TASK on r2SCAN geometries run on InGaZnO4 (R3m) with [Sc_Zn] = 7.7×10²⁰ cm⁻³ (6.25% of all Zn sites), crystal with separate Ga and Zn layers, neutral dopants in a periodic supercell, undoped r2SCAN lattice parameters, without SOC (remark: the same calculation in HSE06 missed its lab check) finished: Fermi level position above the VBM = 3.630 eV, shift of the absorption edge to higher energy = 0.962 eV, electron optical effective mass = 0.406 mₑ, unscreened plasma energy ħω_p = 1.61 eV
TASK on r2SCAN geometries run on anatase TiO2 (I41/amd) with F on 0.781% of the O sites (4.6×10²⁰ cm⁻³), periodic array of neutral dopants, at the undoped r2SCAN lattice, no spin-orbit coupling (remark: the same calculation in HSE06 missed its lab check) finished: Fermi level position above the VBM = 3.237 eV, electron optical effective mass = 0.831 mₑ, unscreened plasma energy ħω_p = 0.871 eV